Calculated properties

gas-phase dissociative electron attachment e⁻ + nPrCOOH → CH2C(O)OH⁻ + C2H5, parent molecule: butyric acid by r²SCAN-D4//ωB97X-D3(BJ) (remark: not checked against measurements) -> thermodynamic energy threshold E$_{thr}$ at 0 K 1.61 eV
the gas-phase dissociative ionization e⁻ + NCl → N⁺ + Cl + 2 e⁻ by CCSD(T)//ωB97X-D3(BJ) (remark: not checked against measurements) -> thermodynamic energy threshold E$_{thr}$ at 0 K 17.11 eV
the gas-phase dissociative ionization e⁻ + Ru(PH3) → Ru + PH3⁺ + 2 e⁻ by B2GP-PLYP-D3(BJ)//ωB97X-D3(BJ) (remark: not checked against measurements; a species has a lower, rearranged form; an atom's spin-orbit lowering may be too small) -> thermodynamic energy threshold E$_{thr}$ at 0 K 10.93 eV
gas-phase ion-pair formation e⁻ + Fe(acac)2 → Fe(acac)⁺ + acac⁻ + e⁻, acac: acetylacetonato by r²SCAN-D4//ωB97X-D3(BJ) (remark: not checked against measurements) -> thermodynamic energy threshold E$_{thr}$ at 0 K 8.39 eV
dissociative attachment of a free electron to RuO$_2$I$_2$ (gas phase, products RuO$_2$I⁻ and I) by CCSD(T)//ωB97X-D3(BJ) (remark: not checked against measurements; some of this molecule's thresholds have a large triples correction) -> thermodynamic energy threshold E$_{thr}$ at 0 K -1.83 eV
gas-phase negative ion formation via e⁻ + SiHFI$_2$ → SiHI$_2$ + F⁻ by r²SCAN-D4//ωB97X-D3(BJ) (remark: not checked against measurements) -> thermodynamic energy threshold E$_{thr}$ at 0 K 2.85 eV
gas-phase DEA channel ZnCl(NC$_4$H$_8$) + e⁻ → ZnCl + NC$_4$H$_8$⁻, ligand: pyrrolidino by r²SCAN-D4//ωB97X-D3(BJ) (remark: not checked against measurements) -> thermodynamic energy threshold E$_{thr}$ at 0 K 2.12 eV
gas-phase dissociative ionization e⁻ + MoMeF3 → MoMeF2⁺ + F + 2 e⁻ by PBE0-D3(BJ)//ωB97X-D3(BJ) (remark: not checked against measurements) -> thermodynamic energy threshold E$_{thr}$ at 0 K 13.44 eV
gas-phase dissociative ionization e⁻ + ZrCp2Me → ZrCp2 + CH3⁺ + 2 e⁻ by r²SCAN-D4//ωB97X-D3(BJ) (remark: not checked against measurements) -> thermodynamic energy threshold E$_{thr}$ at 0 K 12.83 eV
gas-phase DEA channel SiF$_2$(OH)$_2$ + e⁻ → SiF$_2$(OH) + OH⁻ by B2GP-PLYP-D3(BJ)//ωB97X-D3(BJ) (remark: not checked against measurements) -> thermodynamic energy threshold E$_{thr}$ at 0 K 4.13 eV
e + CFBrI → I + CFBr+ + 2e (dissociative ionization, gas phase) by r²SCAN-D4//ωB97X-D3(BJ) (remark: not checked against measurements) -> thermodynamic energy threshold E$_{thr}$ at 0 K 11.14 eV
gas-phase DEA channel PH$_2$(CF$_3$) + e⁻ → PH$_2$ + CF$_3$⁻ by PBE0-D3(BJ)//ωB97X-D3(BJ) (remark: not checked against measurements) -> thermodynamic energy threshold E$_{thr}$ at 0 K 1.43 eV